DD-RSH-CAM run on magnesium aluminate spinel, Sb on the Mg site finished: d_NN(Sb–O) at q = 0 = 2.07 Å, distance of the Sb atom from the lattice site, charge 0 = 0.39 Å, d_NN(Sb–O) at q = -1 = 2.10 Å, distance of the Sb atom from the lattice site, charge -1 = 0.49 Å
DFT-r2SCAN run on 2H-tungsten diselenide in P63/mmc, no. 194, O–vacancy complex (O_Se–Vac_W), 2H polytype, at the measured lattice, charge -1, Cs symmetry, local vibrational mode: the highest of 4 (remark: the ground state's spin is unsure) finished: ν_harm(¹⁸O) − ν_harm(¹⁶O) for isotopic substitution of the defect O = -32.2 cm⁻¹
PBE0-D3(BJ)/SMD//B3LYP-D4 run on the aqueous cleavage of the Hf-O bond of Hf(OH)3-OZr(OH)3 (a cluster model of doped or mixed HfO2) by HF with H3O⁺, 3 further explicit waters, etchant at 1 mol/L, its parts already together, a path on which the metal first binds the new group (remark: this method missed its lab check; the change with temperature is unreliable; the metal has fewer neighbors than in many solids, so may react far more easily than its film; the metal may hold too few waters; ωB97M-V's barriers on metals are below measured ones; forms with a further bridge, which can be much lower, were left out) finished: log10 of the Eyring rate constant per bond (s⁻¹) at 80 °C and 1 M preassociated etchant = 3.8
PBEsol + non-self-consistent spin-orbit coupling on rescaled r²SCAN geometries run on tetragonal Al3Hf in I4/mmm, no. 139, D022 structure (remark: not checked against measurements) finished: bulk ballistic G/A along [110] (T = 300 K) = 0.456 ×10¹⁵ S/m²
r²SCAN on HSE06 geometries run on monoclinic ZrO2 in P21/c, Al on Zr's site next to Ga on Zr's site, charge -1, spin 1/2, about C1 symmetry, nucleus: Zr with 7 O at 2.03 to 2.29 Å, 2.23 Å from the atom with the most spin (remark: this charge is never the stable one; the isotropic part is numerically unsure by about 3 MHz; the isotropic part lacks core polarization; in a test radical the isotropic part was over 25% off the all-electron value) finished: isotropic ⁹¹Zr HFCC = 7.28 MHz
r²SCAN on HSE06 geometries run on monoclinic hafnium oxide in P21/c, no. 14, Zr–vacancy complex (Zr_Hf–Vac_O), charge +1, spin 1/2, on the O site with 3 Hf at a mean 2.08 Å, about C1 symmetry, nucleus: O with 3 Hf at 2.06 to 2.10 Å, 3.62 Å from the atom with the most spin finished: ¹⁷O quadrupole coupling constant = 0.79 MHz, spin-up minus spin-down electron count in the atom's Voronoi cell = 0.042 electrons
r²SCAN on r²SCAN+rVV10 geometries run on 2×1-reconstructed Ge(100) slab with both atoms of every dimer singly H-terminated, Si atom (in SiH3; bonded to 3 H, and to Ge of the surface) of the adsorbed product of the step Ge-H* + SiH3(NiPr2) → Ge-SiH3* + HNiPr2, coverage 0.78 per nm² (remark: the product may have lower forms) finished: Bader charge on Si in the ground state = 2.08 e, Bader charge on Si in the core-hole state, including the charge of the hole = 1.08 e, screening electrons gained by the adsorbate with the core hole (Bader count, which overstates charge transfer) = 0.79
rev-vdW-DF2 run on bare Pt(111), band of the symmetric Pt-O stretch of O bonded to three Pt (one mode per cell) at the reacting site after the step MoO2Cl2 → MoOCl2* + O*, 1.1 nm² cell (remark: not checked against measurements; the product may have lower forms) finished: out-of-plane IR intensity per cell = 1.3 km/mol
DFT-HSE06 run on 4H-silicon carbide in P63mc, no. 186, vanadium on the Si site complexed with H in an interstitial position, 4H polytype, charge -1, spin 1/2, on the hexagonal site of Si, about Cs symmetry, nucleus: Si with 4 C at 1.85 to 1.89 Å, 3.09 Å from the atom with the most spin, mean of 2 alike (remark: a mean over unlike nuclei or directions) finished: spin-up minus spin-down electron count in the atom's Voronoi cell = 0.004 electrons, site-projected net spin of s character (PAW sphere) = 0.002 electrons, atomic p spin population ρ_p (PAW sphere) = 0.003 electrons, d-projected spin magnetization within the atom's PAW sphere = -0.001 electrons
HSE06 ΔSCF on r²SCAN+rVV10 geometries run on α-cristobalite SiO2(101) with 4.9 single silanols per nm², N atom (in a molecule with no bond to the surface; bonded to B and 2 C; accepting an H bond from O; one of 3 alike) of intact adsorbed B(NMe2)3, coverage 0.61 per nm² (remark: its lab check passed, but had no case like this) finished: N 1s core ionization energy (relative to the vacuum level of the surface with no adsorbate, calibrated using one experimental peak) = 404.54 eV
DFT-r2SCAN run on GaN (space group P63mc) doped with 1.2×10²¹ cm⁻³ Al (2.78% of the Ga sublattice), periodic array of neutral dopants, at the undoped r2SCAN lattice (remark: not checked against measurements) finished: average relative change in lattice parameter for an unconstrained cell = -0.086 %, lattice strain Δc/c₀ at zero stress = -0.102 %, eigenstrain perpendicular to the c axis = -0.077 %, relative change in lattice parameter per unit dopant concentration = -0.70 Å^3, calculated bandgap variation arising from impurity-induced lattice strain alone = 0.018 eV
HSE06 + transition-state theory with r²SCAN prefactors run on interstitial O in amorphous In-Zn oxide (In:Zn = 1:1), mean over sites (remark: a learned potential made the glass; not checked against measurements; it may sooner change its charge at most sites; a lower hop is often missed) finished: log₁₀ of the minimum-barrier hop rate (per s) of the spare O²⁻ ion, charge -2, at 100 °C = 2.6, log₁₀ of the minimum-barrier hop rate (per s) of the spare O²⁻ ion, charge -2, at 250 °C = 5.6, log₁₀ of the minimum-barrier hop rate (per s) of the spare O²⁻ ion, charge -2, at 400 °C = 7.2